DFT results

Formula  Space group  Case  Theory  Remark  Ideal strength in tension, estimated at the strain where the r2SCAN stress peaks [GPa]
SrF2  Fm-3m  fluorite-type structure, in tension along [111], other stresses relaxed  HSE06 on r²SCAN geometries  the same calculation in r2SCAN missed its lab check  5.97